DFT results

CCoMgSc₂ (No. 123); r2SCAN; NN Co–C separation 1.83 angstrom; NN Sc–C separation 2.33 angstrom; NN Sc–Mg separation 2.97 angstrom
PrPd2Ge (Pnma); r2SCAN; NN Pd–Ge separation 2.55 angstrom; NN Pr–Pd separation 3.06 angstrom